V_O near the SiO2/Si(001) interface, distance from interface 1 into the amorphous SiO2: 0.5 Å by r2SCAN meta-GGA (remark: one site in one model; shallow levels aren't counted) => stable charge across the gap of Si 0.00 e
Si on Hf's site near the interface of Hf0.5Zr0.5O2/SiO2 on Si(001), 0.8 Å into the amorphous SiO2 from interface 2, the first interface of SiO2 with Hf0.5Zr0.5O2, at a site bonded to 5 O by TASK (remark: one site in one model; shallow levels aren't counted; includes a wider rearrangement of the stack) => stable charge across the gap of Si 0.00 e
dangling bond on twofold Si-coordinated N with Cl added near the Si4O5N2/Si(001) interface, distance from interface 2 into the amorphous Si4O5N2: 4.5 Å by HISS (remark: one site in one model; shallow levels aren't counted; a lower structure may be missing) => stable charge across the gap of Si 0.00 e
interstitial O near the HfO2/Si(001) interface, 0.5 Å into the Si from interface 2, the lower (001) face of Si against HfO2, bonded to 2 Si at charge 0 by HSE06 hybrid DFT (remark: one site in one model; shallow levels aren't counted) => stable charge across the gap of Si 0.00 e
interstitial O near the HfSiO4/Si(001) interface, 0.8 Å into the Si from interface 2, the lower (001) face of Si against HfSiO4, bonded to 2 Si at charge 0, bonded to 1 Hf + 1 Si at charge -2 by HSE06 hybrid DFT (remark: one site in one model; shallow levels aren't counted) => stable charge across the gap of Si 0.00 e